DFT results

AlGaCa2O5 in Ima2, No. 46, valence-band holes / HSE06 + spin-orbit coupling / thermopower at 900 K for a doping level of 1e+18 cm⁻³: 689 uV/K / thermopower at 900 K for a doping level of 1e+19 cm⁻³: 491 uV/K / thermopower at 900 K for a doping level of 1e+20 cm⁻³: 293 uV/K / thermopower at 900 K for a doping level of 1e+21 cm⁻³: 110 uV/K
ordered Ba0.5Sr0.5SeO4 in R-3, No. 148, valence-band holes / r2SCAN + spin-orbit coupling (remark: The holes are so heavy that they may hop rather than move in bands, which the calculation assumes) / thermopower at 600 K for a doping level of 1e+18 cm⁻³: 842 uV/K / thermopower at 600 K for a doping level of 1e+19 cm⁻³: 643 uV/K / thermopower at 600 K for a doping level of 1e+20 cm⁻³: 445 uV/K / thermopower at 600 K for a doping level of 1e+21 cm⁻³: 251 uV/K
InCa3N3 in Cmcm, No. 63 / r²SCAN / position of the strongest infrared absorption band: 472 cm^-1 / maximum IR mode intensity: 2399 km/mol / sum of infrared (IR) band intensities: 6882 km/mol / highest longitudinal-optic (LO) polar mode frequency: 608 cm^-1
InMg2CuS4 in I-42m, No. 121, valence-band holes / HSE06 + spin-orbit coupling / peak relaxation-time-normalized power factor at 300 K: 24 ×10¹⁰ W/(m K² s) / peak relaxation-time-normalized power factor at 600 K: 47 ×10¹⁰ W/(m K² s) / peak relaxation-time-normalized power factor at 900 K: 54 ×10¹⁰ W/(m K² s)
russellite bismuth tungstate / r²SCAN / vibrational free energy F_vib at T = 50 K: 60 meV/atom / vibrational free energy F_vib at T = 100 K: 57 meV/atom / vibrational free energy F_vib at T = 200 K: 44 meV/atom / vibrational free energy F_vib at T = 298 K: 23 meV/atom / vibrational free energy F_vib at T = 600 K: -79 meV/atom / vibrational free energy F_vib at T = 1000 K: -270 meV/atom
tetradymite Bi2Te2S / r2SCAN and r2SCAN+rVV10 / low-frequency dielectric constant: 60.0
germanium diselenide in Fdd2, No. 43, Se 3d level, reference: 2H-NbSe2, in space group 194 / r²SCAN / binding energy relative to the valence band maximum: 53.45 eV / BE shift: 0.35 eV / initial-state contribution to the core-level shift: -0.34 eV / relaxation contribution to the binding energy shift: 0.69 eV
BaRh2(P2O7)2 in P-1 / r²SCAN / electron Fröhlich parameter αe: 4.49 / polaron binding energy E_pol (electron): 267 meV / hole polaron coupling constant (Froehlich alpha): 5.96 / average longitudinal optical (LO) phonon energy: 56 meV